Formula, Symmetry, System, Functional, Remark, Result
Lu4Sr3O9, R32, -, SevenNet-l3i5 (machine-learned potential), -, heat of formation -3.30 eV atom⁻¹
SnCuAg2Se4, I-4, "neutral tin-site vacancy (V(Sn)), 32-atom host supercell, chemical potentials taken from the elemental phases", GAM, doubtful: it includes the strain energy of another functional's geometry, defect formation enthalpy ΔHf 2.99 eV